Computed values

Crystal; Method; Remark; Ideal work of separation [J/m^2]
Pt(111)/ZnSb2O6(100) interface; r²SCAN+rVV10; this method failed a lab check: work of separation; 1.44